Compound & Space group & System & Functional & Remark & Result \\
\hline
diamond-cubic Ge & Fd-3m & C on Ge's site next to interstitial H, at the measured lattice, charge 0, spin 1/2, about C3v symmetry, nucleus: Ge with 1 H at 2.17 Å and 3 Ge at 2.41 to 2.42 Å, with the most spin & PBEsol on HSE06 geometries & the isotropic part lacks core polarization & isotropic ⁷³Ge hyperfine coupling a -42.9 MHz; axial ⁷³Ge hyperfine coupling b (A∥ = a + 2b) -20.4 MHz \\
V_Si(H)_3 complex in the near-interface region of Si$_3$N$_4$ on Si(001) & - & located in Si, interface 1 at a distance of 1.2 Å & r2SCAN & one site in one model; a nearby site is lower; a lower state of another sort isn't counted; includes a wider rearrangement of the stack; its depth differs with its charge; the same calculation in HSE06 missed its lab check & transition level above valence band of Si (+1/0) 0.05 eV \\
uncovered (111) face of CoSi$_2$ with a terminal silicon–cobalt–silicon trilayer & - & C atom (bonded to 2 H, N and C) of intact adsorbed HNEtMe, at a coverage of 0.91/nm² & r2SCAN+rVV10 & - & bond length C-H 1.09 Å; bond length C-N 1.50 Å; bond length C-C 1.51 Å; height above the adsorbate-free surface's top heavy atom 2.5 Å \\
diamond cubic Si & Fd-3m & Bi on Si's site next to interstitial F, in its lowest form at each charge & r2SCAN & the pair may not be bound & relaxation volume (charge +2, Fermi level at the valence band top) 29.5 Å³; relaxation volume (charge +2, Fermi level at the conduction band bottom) 23.9 Å³; slope of the formation energy with tensile biaxial strain in the (001) plane (charge +2, Fermi level at the valence band top, minimum over orientations) -230 meV/%; slope of the formation energy with tensile biaxial strain in the (001) plane (charge +2, Fermi level at the valence band top, maximum over orientations) -219 meV/%; slope of the formation energy with tensile strain under uniaxial stress along [110] (charge +2, Fermi level at the valence band top, minimum over orientations) -150 meV/%; slope of the formation energy with tensile strain under uniaxial stress along [110] (charge +2, Fermi level at the valence band top, maximum over orientations) -63 meV/% \\